Simulation summary

a-HfO₂ with a surface OH coverage of 6.7 per nm², reaction [C6H6N]* + GaCl3 → Cl* + [C6H6N]GaCl2 at a full inhibitor layer of aniline (bound by aniline + OH* → C6H6N* + H2O; 4.2 per nm²), lateral cell area 1.19 nm², under 10 Pa of gas by transition-state theory on rev-vdW-DF2//r2SCAN+rVV10 (remark: not checked against measurements; from a constrained structure, not a true saddle; in the adsorbed product the ligand only bridges to the surface; one patch of a glass that a learned potential made; the top may be a constrained point on the way into the layer; with estimated vibrations) -> log10 of the backward rate constant (s⁻¹) at 250 °C 2.1
bare Mo(110), reaction C7H15F3NSi* → CH2* + C6H13F3NSi* at a full inhibitor layer of (dimethylamino)dimethyl(3,3,3-trifluoropropyl)silane (bound by SiMe2(C2H4CF3)(NMe2) → SiC7H15NF3* + ½ H2; 2.0 per nm²), 1.54 nm² cell by transition-state theory on optB88-vdW//r2SCAN+rVV10 (remark: r2SCAN+rVV10 missed its lab check on layers' densities and losses; the products may lie far above their lowest places; the reference surface relaxed to a lower form; with estimated vibrations) -> log10 of the backward rate constant (s⁻¹) at 250 °C 8.0
bare Ru(0001), reaction [C4H10O3Si]H* + HfCp(NMe2)3 → [C4H10O3Si]Hf(C5H5)(NMe2)2* + HNMe2 (HfCp(NMe2)3 = (cyclopentadienyl)tris(dimethylamido)hafnium) at a full inhibitor layer of butyltrihydroxysilane (bound by Si(nBu)(OH)3 → SiC4H11O3* + ½ H2; 5.1 per nm²), less one molecule per cell,, 1.57 nm² cell, gas at 10 Pa by transition-state theory on rev-vdW-DF2//r2SCAN+rVV10 (remark: not checked against measurements; a product has no bond to the surface, and might desorb; an unconfirmed saddle; the reference layer relaxed to a lower form; with estimated vibrations) -> log10 of the backward rate constant (s⁻¹) at 250 °C 7.9
pristine TiN(100), reaction [C2H5S2]* + Ru(tmm)(CO)3 → [C2H5S2]Ru(tmm)(CO)2* + CO (Ru(tmm)(CO)3 = tricarbonyl(trimethylenemethane)ruthenium) at a full inhibitor layer of 1,2-ethanedithiol (bound by ethanedithiol → C2H5S2* + ½ H2; 3.4 per nm²), less one molecule per cell,, lateral cell area 1.78 nm², under 10 Pa of gas by transition-state theory on r2SCAN+rVV10 (remark: not checked against measurements; a higher saddle may lie on the way; an unconfirmed saddle; other bonds change too; the reference layer relaxed to a lower form; with estimated vibrations) -> log10 of the backward rate constant (s⁻¹) at 250 °C 3.0
bare W(110), reaction WOCl4 → WOCl4* (between the inhibitors) at a full inhibitor layer of butanethiol (bound by BuSH → C4H9S* + ½ H2; 6.1 per nm²), less one molecule per cell,, 1.48 nm² cell, gas at 10 Pa by transition-state theory on r2SCAN+rVV10 (remark: not checked against measurements; a lower path may exist; from a constrained structure, not a true saddle; its electronic state is in doubt; the inhibitors move aside, over an unknown barrier; the reference layer relaxed to a lower form; the top may be a constrained point on the way into the layer; with estimated vibrations) -> log10 of the backward rate constant (s⁻¹) at 400 °C 0.5, log10 of the reaction probability at 400 °C 0.0
Cu2O(100) with 5.6 bridging OH per nm² (a model of copper's native oxide), reaction O-H* + MoO2(acac)2 → O-MoO2(acac)* + Hacac (MoO2(acac)2 = bis(acetylacetonato)dioxomolybdenum), 1.43 nm² cell, gas at 10 Pa by transition-state theory on rev-vdW-DF2//r2SCAN+rVV10 (remark: this method missed its lab check on sticking probabilities; a lower path may exist; a structure isn't fully relaxed; crowded by its periodic images; the saddle covers only part of the step) -> log10 of the backward rate constant (s⁻¹) at 250 °C 9.9
pristine NiAl(110), reaction Ru(EtCp)2 → C14H17Ru* + H* (by C-H scission; Ru(EtCp)2 = bis(ethylcyclopentadienyl)ruthenium) at a full inhibitor layer of aniline (bound by aniline → C6H6N* + ½ H2; 4.3 per nm²), less one molecule per cell,, lateral cell area 0.92 nm², under 10 Pa of gas by transition-state theory on r2SCAN+rVV10 (remark: not checked against measurements; with estimated vibrations) -> log10 of the backward rate constant (s⁻¹) at 250 °C 1.2, log10 of the reaction probability at 250 °C -14.7
H-passivated Ge(100)-2×1 with each dimer atom bonded to one H, reaction Ge-H* + MoOCl4 → Ge-Cl* + MoHOCl3, lateral cell area 1.28 nm², under 10 Pa of gas by transition-state theory on r2SCAN+rVV10 (remark: this method missed its lab check on sticking probabilities) -> log10 of the backward rate constant (s⁻¹) at 250 °C 8.9, log10 of the reaction probability at 250 °C -4.2
model of the native oxide film on cobalt, wurtzite CoO(0001) with bridging OH at a surface density of 5.7 nm⁻², reaction MoCl5 → MoCl4* + Cl* at a full inhibitor layer of butylphosphonic acid (bound by BuPO3H2 → PC4H10O3* + H*; 2.8 per nm²), less one molecule per cell,, lateral cell area 1.40 nm², under 10 Pa of gas by transition-state theory on r2SCAN+rVV10 (remark: not checked against measurements; a surface atom is drawn up, over an unknown barrier; from a constrained structure, not a true saddle; in the adsorbed product the ligand only bridges to the surface; its electronic state is in doubt; with estimated vibrations) -> log10 of the backward rate constant (s⁻¹) at 400 °C 9.7
bare Co(0001) slab, reaction [C4H9S]* + MoCl5 → Cl* + [C4H9S]MoCl4 at a full inhibitor layer of butanethiol (bound by BuSH → C4H9S* + ½ H2; 6.1 per nm²), lateral cell area 1.47 nm², under 10 Pa of gas by transition-state theory on r2SCAN+rVV10 (remark: not checked against measurements; a higher saddle may lie on the way; an inhibitor lifts off the surface, over an unknown barrier; from a constrained structure, not a true saddle; includes a rearrangement of the surface; the top may be a constrained point on the way into the layer; with estimated vibrations) -> log10 of the backward rate constant (s⁻¹) at 400 °C -0.5, log10 of the reaction probability at 400 °C -12.7
bare Pt(111), reaction [C2H3O2]* + HfCl4 → Cl* + [C2H3O2]HfCl3* at a full inhibitor layer of acetic acid (bound by AcOH → C2H3O2* + ½ H2; 7.2 per nm²), 1.67 nm² cell, gas at 10 Pa by transition-state theory on optB88-vdW//r2SCAN+rVV10 (remark: not checked against measurements; an inhibitor lifts off the surface, over an unknown barrier; an unconfirmed saddle; includes a rearrangement of the surface; with estimated vibrations) -> log10 of the backward rate constant (s⁻¹) at 250 °C 3.3
bare Ir(111) slab, reaction Ru(EtCp)2 → Ru(EtCp)* + EtCp* (Ru(EtCp)2 = bis(ethylcyclopentadienyl)ruthenium), lateral cell area 1.02 nm², under 10 Pa of gas by transition-state theory on rev-vdW-DF2//r2SCAN+rVV10 (remark: this method missed its lab check on sticking probabilities; a higher saddle may lie on the way; crowded by its periodic images) -> log10 of the backward rate constant (s⁻¹) at 250 °C 4.2, log10 of the reaction probability at 250 °C 0.0
GaN(0001) with 75% of the surface Ga atoms bearing OH and 25% bearing H₂O, reaction O-H* + MoF6 → O-MoF5* + HF, lateral cell area 1.05 nm², under 10 Pa of gas by transition-state theory on ωB97M-V//r2SCAN+rVV10 (remark: r2SCAN+rVV10 missed its lab check on sticking probabilities; a higher saddle may lie on the way; the polar slab has an unscreened field; the slab has a lower form) -> log10 of the backward rate constant (s⁻¹) at 250 °C 10.3, log10 of the reaction probability at 250 °C 0.0
bare C54-phase TiSi₂(001), reaction C6H9* + H2 → hexyne + H* at a full inhibitor layer of 3-hexyne (bound by hexyne → C6H9* + H*; 2.6 per nm²), lateral cell area 1.57 nm², under 10 Pa of gas by transition-state theory on optB88-vdW//r2SCAN+rVV10 (remark: r2SCAN+rVV10 missed its lab check on layers' densities and losses; other bonds change too; the slab has a lower form) -> log10 of the backward rate constant (s⁻¹) at 250 °C 5.6, Arrhenius activation energy for desorption of the gaseous product at 250 °C 2.00 eV, log10 of the first-order rate constant for desorption of the gaseous product in s⁻¹ at 250 °C 0.8
a-InGaZnO₄ with a surface OH coverage of 6.9 per nm², reaction Mo(PhEt)2 → Mo(PhEt)* + PhEt (Mo(PhEt)2 = bis(ethylbenzene)molybdenum), lateral cell area 1.16 nm², under 10 Pa of gas by transition-state theory on optB88-vdW//r2SCAN+rVV10 (remark: r2SCAN+rVV10 missed its lab check on sticking probabilities; a lower path may exist; crowded by its periodic images; one patch of a glass that a learned potential made; the slab has a lower form) -> log10 of the backward rate constant (s⁻¹) at 250 °C 1.9, log10 of the reaction probability at 250 °C -4.5
hydroxylated m-ZrO₂(-111), bridging OH coverage 4.5 nm⁻², reaction [C4H10O3P]H* + Hf(NMe2)4 → [C4H10O3P]Hf(NMe2)3* + HNMe2 (Hf(NMe2)4 = tetrakis(dimethylamido)hafnium) at a full inhibitor layer of butylphosphonic acid (bound by BuPO3H2 + OH* → PC4H10O3* + H2O; 4.5 per nm²), less one molecule per cell,, lateral cell area 1.33 nm², under 10 Pa of gas by transition-state theory on ωB97M-V//r2SCAN+rVV10 (remark: not checked against measurements; a chelated product may be lower; the reference layer relaxed to a lower form; the top may be a constrained point on the way into the layer; with estimated vibrations) -> log10 of the backward rate constant (s⁻¹) at 250 °C -1.2
bare Rh(111) slab, reaction Ru(tmm)(CO)3 → C7H5O3Ru* + H* (by C-H scission; Ru(tmm)(CO)3 = tricarbonyl(trimethylenemethane)ruthenium) at a full inhibitor layer of (dimethylamino)trimethylsilane (bound by SiMe3(NMe2) → SiC5H14N* + ½ H2; 2.0 per nm²), less one molecule per cell,, lateral cell area 0.99 nm², under 10 Pa of gas by transition-state theory on r2SCAN+rVV10 (remark: not checked against measurements; r2SCAN+rVV10's magnetism here may be an artefact; with estimated vibrations) -> log10 of the backward rate constant (s⁻¹) at 250 °C 6.8, log10 of the reaction probability at 250 °C 0.0
AlN(0001), with NH2 on three in four of the top Al atoms and NH3 on the rest, carrying the product of N-H* + MoO2(acac)2 → N-MoO(OH)(acac)2*, reaction MoO(OH)(acac)2* + H2 → MoHO(OH)(acac)* + Hacac, 1.00 nm² cell, gas at 10 Pa by transition-state theory on optB88-vdW//r2SCAN+rVV10 (remark: not checked against measurements; an unconfirmed saddle; the polar slab has an unscreened field; the precursor's own reaction is doubtful; the saddle covers only part of the step; with estimated vibrations) -> log10 of the backward rate constant (s⁻¹) at 250 °C 5.9, log10 of the reaction probability at 250 °C -10.4
bare Cu(111) slab, reaction Co(iPr-amd)2 → C16H33CoN4* + H* (by C-H scission; Co(iPr-amd)2 = bis(N,N'-diisopropylacetamidinato)cobalt), lateral cell area 1.48 nm², under 10 Pa of gas by transition-state theory on rev-vdW-DF2//r2SCAN+rVV10 (remark: this method missed its lab check on sticking probabilities; a lower, reacted state exists) -> log10 of the backward rate constant (s⁻¹) at 250 °C 7.0, log10 of the reaction probability at 250 °C -2.2
bare cubic TaN(100), distorted, reaction Mo(cht)(CO)3 → C10H7MoO3* + H* (by C-H scission, on the surface's metal atoms; Mo(cht)(CO)3 = tricarbonyl(cycloheptatriene)molybdenum), 1.54 nm² cell, gas at 10 Pa by transition-state theory on r2SCAN+rVV10 (remark: this method missed its lab check on sticking probabilities; a structure isn't fully relaxed; its electronic state is in doubt; the ideal slab's distortion is peculiar to this cell) -> log10 of the backward rate constant (s⁻¹) at 250 °C 4.1
hydroxylated wurtzite ZnO(0001), with 5.6 bridging OH per nm², reaction MoCl5 → MoCl4* + Cl* at a full inhibitor layer of aniline (bound by aniline + OH* → C6H6N* + H2O; 4.9 per nm²), less one molecule per cell,, 1.44 nm² cell, gas at 10 Pa by transition-state theory on rev-vdW-DF2//r2SCAN+rVV10 (remark: not checked against measurements; from a constrained structure, not a true saddle; in the adsorbed product the ligand only bridges to the surface; other bonds change too; the inhibitors move aside, over an unknown barrier; the polar slab has an unscreened field; the top may be a constrained point on the way into the layer; the top of the way in, as none of the reaction's own was located; with estimated vibrations) -> log10 of the backward rate constant (s⁻¹) at 400 °C 10.0
dried amorphous SiO₂ surface exposing strained Si sites (free OH density 1.4 nm⁻²), reaction Ru(EtCp)2 → RuC14H17* + H* (Ru(EtCp)2 = bis(ethylcyclopentadienyl)ruthenium) at a full inhibitor layer of aniline (bound by aniline → C6H6N* + H*; 1.4 per nm²), less one molecule per cell,, lateral cell area 1.45 nm², under 10 Pa of gas by transition-state theory on rev-vdW-DF2//r2SCAN+rVV10 (remark: not checked against measurements; an unconfirmed saddle; one patch of a glass that a learned potential made; the slab has a lower form; with estimated vibrations) -> log10 of the backward rate constant (s⁻¹) at 250 °C -2.4, log10 of the reaction probability at 250 °C -5.0
amorphous Al2O3 with 7.2 OH per nm², reaction O-H* + AsH3 → O-AsH2* + H2 (with that O pulled off the surface in the product's settled form, so that the unit has no bond to the surface), 1.11 nm² cell, gas at 10 Pa by transition-state theory on r2SCAN+rVV10 (remark: this method missed its lab check on sticking probabilities; a lower path may exist; a product has no bond to the surface, and might desorb; includes a surface proton's move; one patch of a glass that a learned potential made; the slab has a lower form) -> log10 of the backward rate constant (s⁻¹) at 250 °C -0.1